First-principles data

[r2SCAN+rVV10] orthorhombic La2RhPtH (111) surface (Amm2, #38): specific surface energy = 1.05 J/m^2
[DFT (PBE)] tetragonal Hf2Pd (001) surface (I4/mmm, #139), another cut: specific surface energy = 1.71 J/m^2
[r2SCAN+rVV10] trigonal CuZrTe2 (0001) surface (P3m1, #156), another cut (remark: perhaps lowered by a distortion): specific surface energy = 0.22 J/m^2
[DFT (PBE)] hexagonal BaNiP (11-20) surface (P63/mmc, #194), no spin: specific surface energy = 0.73 J/m^2
[DFT (PBE)] antiperovskite Ca3SnO (110) surface, another cut: specific surface energy = 1.22 J/m^2
[r2SCAN+rVV10] orthorhombic LiRhBi (100) surface (Pnma, #62): specific surface energy = 0.62 J/m^2
[r2SCAN+rVV10] A15 Ti3Hg (100) surface (Pm-3n, #223): specific surface energy = 2.28 J/m^2
[r2SCAN meta-GGA] monoclinic TiP2 (titanium diphosphide) (C2/m, #12), (20-1) facet: specific surface energy = 0.20 J/m^2
[r2SCAN+rVV10] tetragonal CaRu2As2 (001) surface (I4/mmm, #139), another cut: specific surface energy = 1.00 J/m^2
[r2SCAN meta-GGA] CsSrRh4Ge4 (P4/mmm), (001) surface: specific surface energy = 0.32 J/m^2
[r2SCAN meta-GGA] tetragonal PdAc2O4 (103) surface (I4/mmm, #139): specific surface energy = 0.96 J/m^2
[r2SCAN+rVV10] tetragonal Li2BaI4 (101) surface (P4/nbm, #125): specific surface energy = 0.26 J/m^2
[r2SCAN meta-GGA] orthorhombic AgHg (001) surface (Pmma, #51): specific surface energy = 0.48 J/m^2
[r2SCAN meta-GGA] cubic TaON (tantalum oxynitride) (P213, #198), (201) facet (remark: perhaps lowered by a distortion): specific surface energy = 1.01 J/m^2
[DFT-LDA] orthorhombic NaSrPd4 (010) surface (Cmmm, #65): specific surface energy = 0.90 J/m^2
[r2SCAN meta-GGA] hexagonal DyPtP (10-11) surface (P-6m2, #187): specific surface energy = 1.23 J/m^2
[r2SCAN+rVV10] D022 tantalum trialuminide (110) surface: specific surface energy = 2.23 J/m^2
[r2SCAN meta-GGA] monoclinic Cu2SnO3 (20-1) surface (C2/m, #12) (remark: perhaps lowered by a distortion): specific surface energy = 0.66 J/m^2
[r2SCAN meta-GGA] tetragonal TiPdPt2 (001) surface (P4/nmm, #129): specific surface energy = 1.95 J/m^2
[r2SCAN+rVV10] monoclinic KTh2C2Te2 (001) surface (C2/m, #12): specific surface energy = 0.57 J/m^2
[r2SCAN+rVV10] NiTi2S4 (C2/m), (101) surface: specific surface energy = 0.70 J/m^2
[DFT (PBE)] Cs3Cu4Se4 (C2/m), (201) surface: specific surface energy = 0.15 J/m^2
[r2SCAN meta-GGA] cubic BaSrPd2 (110) surface (Fm-3m, #225): specific surface energy = 0.52 J/m^2
[r2SCAN+rVV10] monoclinic PoOI2 (102) surface (P21/m, #11): specific surface energy = 0.20 J/m^2